First-principles data

DFT (PBEsol) run on S4 Si1 Sr2 (P2_1/m, monoclinic) finished: volume = 24 Å³/atom
DFT (r2SCAN) run on zirconium digermanide (ZrGe2) (I4/mmm, tetragonal) finished: density of states within about 0.2 eV of the Fermi level = 0.898 states/eV per atom, mean Fermi velocity = 4.345 10⁵ m/s, energy relative to the P6222 structure = 205.0 meV/atom
hybrid DFT (HSE06) run on Ca2MnI6 (P-31m), at 0.5 GPa finished: net moment = 0.6 μB/atom
HISS run on Ag5Au2 (I4/mmm) finished: computed band gap = 0.0 eV